compound  symmetry  system  theory  remark  result
amorphous SiO2 surface carrying 4.1 × 10¹⁴ OH/cm²  -  band of the O-H stretch of hydrogen-bonded OH bonded to Si (the 2nd highest in wavenumber of 3 such; one mode per cell) at the reacting site after the step O-H* + SiMe3(OEt) → O-SiMe2(OEt)* + CH4, 1.5 nm² cell  r2SCAN+rVV10  such values missed their lab check in r2SCAN+rVV10; one small patch, and a learned potential made the glass; the product may have lower forms; rough for a hydrogen-bonded group  anharmonic wavenumber (Morse estimate) 3127 cm-1
adsorbate-free monoclinic ZrO2(001)  -  etch step *ZrF + HF(g) → *ZrF-F + H (on 1 O), where F is shared with Zr (HF splitting its H-F bond; once the site has reacted with 1 HF), 1.07 nm² cell  HSE06-D3(BJ)//r2SCAN+rVV10  not checked against measurements; the surface is metastable, as it has a lower form  adsorption energy before reaction (negative if bound) -0.70 eV; reaction energy (from the separated reactants to the product) -2.46 eV
β-silicon nitride  No. 176  Ge at the Si position complexed with C at the N position (Ge_Si–C_N), in its lowest form at each charge  HSE  not checked against measurements  change in formation energy at a hydrostatic volume change of -1.5% (charge +1, Fermi level at the valence band top) 120 meV; change in formation energy at a hydrostatic volume change of +1.5% (charge +1, Fermi level at the valence band top) -122 meV; change in formation energy at -2% biaxial strain in the (001) plane (charge +1, Fermi level at the valence band top) 597 meV; change in formation energy at +2% biaxial strain in the (001) plane (charge +1, Fermi level at the valence band top) -668 meV; change in formation energy at -1% strain under uniaxial stress along [100] in the most favourable orientation (charge +1, Fermi level at the valence band top) 80 meV; change in formation energy at +1% strain under uniaxial stress along [100] in the most favourable orientation (charge +1, Fermi level at the valence band top) -99 meV
Rh(CH2CHCH2)3 adsorbed on Rh(111) with a precoverage of 7.6 CO nm⁻²  -  1.57 nm² cell  optB88-vdW//rev-vdW-DF2  the same calculation in rev-vdW-DF2 missed its lab check on clean surfaces; an adsorbed state may be short-lived  adsorption energy (negative if bound) -2.17 eV
N dangling bond (backed by two Si) with added F near the interface of Si3N4 on the polar faces of GaN  -  1.8 Å into the amorphous Si3N4 from interface 2, the N face, (000-1), of GaN against Si3N4  HSE  one site in one model; shallow levels aren't counted; a lower structure may be missing; the passivant doesn't stay bonded at the defect; the defect moves or rebonds away from this site; the carrier is trapped on other atoms nearby  stable charge with the Fermi level at the VBM of GaN 1 e; stable charge with the Fermi level at the CBM of GaN -2 e
Ag(100) slab, initially bare, with F surface coverage of 6.0 atoms per square nanometre  -  1.33 nm² cell  RPBE//r2SCAN+rVV10  r2SCAN+rVV10 missed its lab check on level shifts  work function 5.71 eV; change in work function from the unmodified surface 1.66 eV
HCOOH(ads) → CHOH(ads) + O(ads) on Ir(111) at a Cl precoverage of 7.8 nm⁻²  -  1.03 nm² cell  rev-vdW-DF2  the layer rearranges into a higher form than its reference, and a lower one may exist; the search may have missed a lower arrangement of the layer  O-C distance in the transition state (breaking bond) 2.07 Å; magnitude of the transition state's imaginary frequency (rigid slab) 224 cm-1; net Bader charge on the adsorbate in the transition state -0.45 e; zero-point correction to the forward barrier -0.04 eV
bare AlN(10-10)  -  F atom (bonded to C; one of 4 alike) of intact adsorbed hexafluoroacetylacetone (enol), coverage 1.08 per nm²  PBEsol ΔSCF on r2SCAN+rVV10 geometries  not checked against measurements; at best metastable, as a reacted form is lower  core-level F 1s binding-energy shift (relative to F bonded to C in gaseous Hhfac, a weighted mean over 5 such atoms) -0.47 eV
reaction MoCp2Cl2(g) + 5/4 NH3(g) → Mo(s) + 7/4 CpH(g) + 5/4 HCN(g) + 2 HCl(g)  -  -  ωB97M-V with measured sublimation enthalpies  this method missed its lab check  reaction enthalpy at 298 K 2.57 eV
(111) face of germanium with one chlorine atom bonded to each outermost atom  -  recoil ejection of GeCl from the surface, kick along the outward normal to the group GeCl as a whole, which has 3 Ge-Ge bonds to the surface and whose Ge lies 2.16 Å below the highest atom, 1.25 nm² cell at 0 K  r²SCAN  on a coarse k-mesh that may miss the band edges  calculated band gap of the slab (before the kick) 1.40 eV
hexagonal boron nitride  -  N-on-B antisite (N_B), at the measured lattice, charge +2, atom: B with 3 N at 1.41 to 1.52 Å, 2.5 Å from the defect  r2SCAN ΔSCF  such values missed their lab check, which had only other elements; less sure, as charge may have moved towards the hole  core-level B 1s binding-energy shift (relative to the perfect crystal) 2.65 eV; final-state (screening) part of the B 1s shift (relative to the perfect crystal) -0.12 eV
monoclinic hafnium oxide  No. 14  Ta at the Hf position complexed with Sn at the Hf position (Ta_Hf–Sn_Hf), net spin 1 μB at charge -2 and 2 μB at charge -3  HISS  the pair isn't bound at some charges  mass-weighted displacement ΔQ between the charge states (-2/-3) 1.61 amu^½ Å; largest displacement of an atom between the charge states (-2/-3) 0.09 Å
PtSSe on GaS with the S plane at the interface (S-Pt-Se upward), AbbA BaC stacking  -  sites lettered from the bottom, anions in capitals, strained to a common lattice  HSE06 on r2SCAN+rVV10 geometries  not checked against measurements  valence band maximum relative to the vacuum above (at 0.20 of the way from Γ to K) -5.733 eV; share of the valence band maximum on layer 1 from the bottom 54 %; share of the valence band maximum on layer 2 from the bottom 46 %; conduction band minimum relative to the vacuum above (at 0.75 of the way from Γ to K) -3.858 eV; share of the conduction band minimum on layer 1 from the bottom 1 %; share of the conduction band minimum on layer 2 from the bottom 99 %
gas-phase ligand-exchange reaction Co(acac)2 + SiH2I2 → Co(acac)I + SiH2IOC(CH3)(CHC(CH3)(O))  -  acac: acetylacetonate  transition-state theory with Eckart tunneling on PW6B95-D3(BJ)//ωB97X-D3(BJ)  not checked against measurements  log10 of the rate constant in cm³ molecule⁻¹ s⁻¹ (100 °C, high-pressure limit) -17.2; log10 of the rate constant in cm³ molecule⁻¹ s⁻¹ (200 °C, high-pressure limit) -17.0; log10 of the rate constant in cm³ molecule⁻¹ s⁻¹ (300 °C, high-pressure limit) -16.8; log10 of the rate constant in cm³ molecule⁻¹ s⁻¹ (400 °C, high-pressure limit) -16.7
amorphous In-Zn mixed oxide with a molar In-to-Zn ratio of 5:1  -  In atom (bonded to 5 O at 2.11 to 2.23 Å), defect-free, quenched sample 6  r²SCAN  such values missed their lab check, which had only other elements; a learned potential made the glass  quadrupole coupling C_Q of ¹¹⁵In -154 MHz; field-gradient asymmetry η 0.88
gallium nitride (GaN)  -  Li at the Ga position complexed with B at the Ga position (Li_Ga–B_Ga), charge -2, atom: N with 1 B at 1.55 Å, 2 Ga at 1.93 Å and 1 Li at 2.14 Å, 1.5 Å from the defect  HSE06 ΔSCF on r2SCAN geometries  such values missed their lab check  core-level N 1s binding-energy shift (relative to the perfect crystal) -1.54 eV
amorphous In-Zn mixed oxide with a molar In-to-Zn ratio of 1:1  -  In atom (bonded to 6 O at 2.09 to 2.59 Å), defect-free, quenched sample 5  HSE06 on r2SCAN geometries  such values missed their lab check, which had only other elements; a learned potential made the glass  quadrupole coupling C_Q of ¹¹⁵In -250 MHz
reaction CuI* → Cu* + I* on Al-terminated θ-CuAl2(001) precovered with 6.8 I per nm²  -  1.46 nm² cell  RPBE//rev-vdW-DF2  the saddle has no imaginary mode on a rigid slab; the surface itself rearranges; the saddle is mainly another motion than the bond's breaking; a reactant or product has no intact minimum  energy of the transition state relative to the gas-phase reactant -0.83 eV; energy of the transition state less that on the clean surface, both relative to the gas 1.29 eV
ZnO(0001) (wurtzite, hydroxylated, 5.6 bridging OH/nm²)  -  C atom (in C4H12GaN2; bonded to 3 H and N; C-N 1.47 Å; one of 2 alike) of the adsorbed product of the step O-H* + Ga(NMe2)3 → O-Ga(NMe2)2* + HNMe2, coverage 0.92 per nm²  PBEsol ΔSCF on r2SCAN+rVV10 geometries  not checked against measurements; the slab has an unscreened polarization field; the product may have lower forms  core-level C 1s binding-energy shift (relative to C bonded to 3 H and N in gaseous Ga(NMe2)3) -2.26 eV
an O vacancy with added S near the interface of amorphous HfO2 on amorphous SiO2  -  0.3 Å into the amorphous HfO2 from interface 1  HSE  one site in one model; a lower structure may be missing; includes a wider rearrangement of the stack; not checked against measurements  binding energy (positive if bound) relative to a free S atom (charge +2 before and after) 1.65 eV
conversion of H2O2 and Hf(OH)3(NHHfF3) to HfF3(OOH) and Hf(OH)3(NH2) in an aqueous medium  -  undissociated molecules at 1 mol/L in pure water, no explicit solvent  ωB97M-V/SMD//B3LYP-D4  checked against only a few measurements  Gibbs energy of reaction at 25 °C -57.0 kJ/mol; electronic energy of reaction -50.7 kJ/mol
O-vacancy–F complex near the interface of SiO2 on the basal polar faces of 4H-SiC  -  2.6 Å into the amorphous SiO2 from interface 1, the Si face, (0001), of 4H-SiC against SiO2  HSE  one site in one model; not checked against measurements  binding energy (positive if bound) relative to interstitial F 3.2 Å into the amorphous SiO2 (Fermi level at the VBM of 4H-SiC) 4.64 eV; binding energy (positive if bound) relative to interstitial F 3.2 Å into the amorphous SiO2 (Fermi level at mid-gap of 4H-SiC) 2.95 eV
the aqueous cleavage of the Ta-O bond of TaO(OH)2-OTaO(OH)2 (a cluster model of Ta2O5) by NH2OH (by its O)  -  3 further explicit waters, etchant at 1 mol/L, a path on which the metal first binds the new group  ωB97M-V/SMD//B3LYP-D4  this method missed its lab check; includes the metal's uptake of water; the metal may hold too few waters; forms with a further bridge, which can be much lower, were left out  electronic energy of the reactant complex relative to the separated reactants -147.6 kJ/mol; electronic energy of the first transition state relative to the separated reactants (Ta-O forms and H transfer) -139.2 kJ/mol; electronic energy of the first intermediate relative to the separated reactants (with the bond whole and a new group other than water on the metal) -182.5 kJ/mol; electronic energy of the second transition state relative to the separated reactants (H transfer) -141.6 kJ/mol; electronic energy of the third transition state relative to the separated reactants (Ta-O breaks) -120.2 kJ/mol
zircon (ZrSiO4)  -  Y at the Zr position complexed with N at the O position (Y_Zr–N_O), charge 0, spin 1, about Cs symmetry, nucleus: Si with 3 O at 1.58 to 1.60 Å and 1 N at 1.78 Å, 1.78 Å from the atom with the most spin  r2SCAN on HSE06 geometries  -  net spin on the atom (in its Voronoi cell) -0.006 electrons
aqueous conversion of [Cu(C6H18N4)]⁺ (roughly tetrahedral, singlet, ligand bound by 4 amine N) to [Cu(C6H18N4)(H2O)]⁺ (tetrahedral, singlet, ligand bound by 3 amine N)  -  balanced by liquid water; ligand, in any protonation state: triethylenetetramine  PBE0-D3(BJ)/SMD//B3LYP-D4 with no outer waters  not checked against measurements  standard Gibbs energy change at 25 °C 31.5 kJ/mol
Al(C2H5)2Cp adsorbed on Al-terminated D023-ZrAl3(110)  -  -  optB88-vdW//rev-vdW-DF2  the same calculation in rev-vdW-DF2 missed its lab check on binding energies; some starts fell apart, so it may be short-lived  harmonic free energy of adsorption at 10 Pa (200 °C) 0.05 eV; harmonic free energy of adsorption at 10 Pa (300 °C) 0.36 eV; harmonic free energy of adsorption at 10 Pa (400 °C) 0.66 eV
rutile SnO2  P42/mnm  Rh on Sn's site, charge +1, spin 1, about D2h symmetry  r2SCAN on HSE06 geometries  -  net spin on all the O atoms 0.94 electrons; net spin on all the Rh atoms 1.07 electrons; net spin on all the Sn atoms -0.01 electrons
cubic yttrium oxide  No. 206  O interstitial complexed with Al at the Y position (O_i–Al_Y), charge -2, on the Y site with 6 O at 2.25 to 2.33 Å  r²SCAN  -  Bader charge of O (one atom 3.6 Å from the defect's centre) -1.44 e; Bader charge of Y (one atom 3.8 Å from the defect's centre) 2.19 e; Bader charge of Y (one atom 3.9 Å from the defect's centre) 2.19 e; Bader charge of O (one atom 3.9 Å from the defect's centre) -1.44 e; Bader charge of O (one atom 4.3 Å from the defect's centre) -1.43 e; Bader charge of Y (one atom 5.1 Å from the defect's centre) 2.20 e
bare non-crystalline Al2O3  -  surface Al atom (bonded to 4 O, and to N of the adsorbate; 1.2 Å below the adsorbate-free surface's top heavy atom) beside intact adsorbed pyridine, coverage 0.90 per nm²  r2SCAN+rVV10  one small patch, and a learned potential made the glass; a bond of the surface opens  shortest bond length Al-O 1.78 Å; longest bond length Al-O 1.88 Å; bond length Al-N (to the adsorbate) 2.00 Å
intermediate in aqueous HCl cleavage of the W-N bond of WO2(OH)-NHWO2OH, a cluster model of an oxidised W nitride surface  -  3 further explicit waters, etchant at 1 mol/L, its parts already together, a path on which the metal first binds the new group; at this point: with the bond whole and a new group other than water on the metal  ωB97M-V/SMD//B3LYP-D4  -  W-N Wiberg bond order (bond to the leaving group) 0.61; intrinsic atomic orbital charge on the central W 1.90 e; intrinsic atomic orbital charge on the leaving N -0.95 e; W-Cl Wiberg bond order (new bond) 0.65
Si/Ti-terminated C54-TiSi2(131) with one Ti atom at 0.6 Å depth replaced by Zn  -  axes a < b < c  rev-vdW-DF2  -  height of Zn above the clean surface's top atoms -0.63 Å; displacement of Zn from the lattice site 0.29 Å; distance from Zn to the nearest Si 2.55 Å; distance from Zn to the nearest Ti 2.93 Å; Bader charge of Zn 0.13 e; largest displacement of a host atom 0.35 Å
(111) face of bare palladium  -  ordered monolayer of the phosphonic acid C4H11O3P (R-PO(OH)2 → RPO3H* + ½ H2, R = butyl), 3.81 molecules per nm², 1 per cell  BEEF-vdW on rev-vdW-DF2 geometries  not checked against measurements; r2SCAN+rVV10's magnetism here may be an artefact  reaction energy per molecule (from the uncoated surface and the gas, negative if favourable) -0.71 eV; work function of the uncoated surface 5.47 eV